First-principles data

r2SCAN run on low-density amorphous InGaZnO4 (5.53 g/cm³), O atom (bonded to 1 In and 2 Ga; 2.51 Å from the defect) at an O vacancy (charge +2; the missing O was bonded to 2 In and 2 Ga; nearest metals In at 2.3 Å, Ga at 2.5 Å, In at 2.6 Å, Ga at 3.0 Å and Ga at 3.3 Å) (remark: such values missed their lab check; a learned potential made the glass) finished: quadrupole coupling C_Q of ¹⁷O = 5.01 MHz, field-gradient asymmetry η = 0.75
ωB97M-V//r²SCAN+rVV10 run on Ta(NMe2)5 adsorbed on amorphous SiO2 with 4.1 OH per nm², coverage 0.69 per nm², reacted: TaC10H31N5 (with H from the surface, on O) (remark: the same calculation in r2SCAN+rVV10 missed its lab check; one small patch, and a learned potential made the glass; the surface is metastable, as it has a lower form; other products may be lower) finished: reactive adsorption energy from the gas (negative if exothermic) = -2.34 eV